Simulation summary

formula & system & method & remark & ¹¹⁵In quadrupolar coupling constant C_Q [MHz] \\
\hline
amorphous phase of InGaZnO$_4$ (270 K/ps quench) & In atom (bonded to 6 O at 2.08 to 2.33 Å), defect-free, quenched sample 6 & r²SCAN with semicore states & such values missed their lab check, which had only other elements; a learned potential made the glass & 167 \\